[vdW-DF-cx] MnRhO4 [P21]: density of states N(E) averaged over approximately E_F ± 0.4 eV = 0.535 states/eV per atom, electron spin polarization in an energy window around E_F = 31.83 %, largest single-site spin moment (m_max) = 2.757 μ_B
[LAK] trigonal intermetallic Ti3Ru4Ni2Al3 [P3m1]: density of states N(E) averaged over approximately E_F ± 0.4 eV = 0.502 states/eV per atom
[r2SCAN meta-GGA] monoclinic Ga2Al4N5As [Cm]: density of states N(E) averaged over approximately E_F ± 0.4 eV = 0.030 states/eV per atom
[r²SCAN+D3(BJ)] triclinic platinum niobium sulfide PtNb2S6 [P-1], P-1 order: density of states N(E) averaged over approximately E_F ± 0.4 eV = 0.363 states/eV per atom
[r2SCAN meta-GGA] MgCd2Y3Au2Ag [Ama2]: density of states N(E) averaged over approximately E_F ± 0.4 eV = 0.640 states/eV per atom, energy measured from that of the Amm2 ordering with an unlike-pair fraction of 67% = 3.133 meV atom⁻¹
[DFT (PBEsol)] triclinic intermetallic NiPtIr12 [P-1]: density of states N(E) averaged over approximately E_F ± 0.4 eV = 1.058 states/eV per atom
[TM] LaMn2Si2C [P4/mmm], no spin: density of states N(E) averaged over approximately E_F ± 0.4 eV = 0.698 states/eV per atom
[DFT (PBEsol)] hexagonal SnSiMn6Ge4 [P6/mmm] (remark: doubtful): density of states N(E) averaged over approximately E_F ± 0.4 eV = 0.708 states/eV per atom
[HISS] orthorhombic titanium iridium germanide TiIrGe [Pnma]: density of states N(E) averaged over approximately E_F ± 0.4 eV = 0.484 states/eV per atom
[r²SCAN+D3(BJ)] hexagonal intermetallic Ba5Ga5Sn [P-6m2], +2.4% biaxial strain in the (0001) plane: density of states N(E) averaged over approximately E_F ± 0.4 eV = 0.366 states/eV per atom, strain energy = 6.599 meV atom⁻¹, mean in-plane stress σ_∥ (positive = tensile) = 0.858 GPa
[DFT (PBEsol)] orthorhombic intermetallic Nb3Mo2Ru [Cmmm], +1.5% biaxial strain in the (001) plane: density of states N(E) averaged over approximately E_F ± 0.4 eV = 0.599 states/eV per atom, strain energy = 9.701 meV atom⁻¹, mean in-plane stress σ_∥ (positive = tensile) = 6.655 GPa
[DFT (PBEsol)] Hf2Ta3Al6 [Cmmm]: density of states N(E) averaged over approximately E_F ± 0.4 eV = 0.535 states/eV per atom